formula	system	method	remark	¹⁷O quadrupole coupling constant (C_Q) [MHz]
a-In-Ga-O (cation ratio In:Ga = 1:5)	O atom (bonded to 3 Ga at 1.82 to 1.92 Å) (the higher in coupling of 2 such), non-defective cell, melt-quench realization 8	HSE06 on r2SCAN geometries	such values missed their lab check; a learned potential made the glass	5.55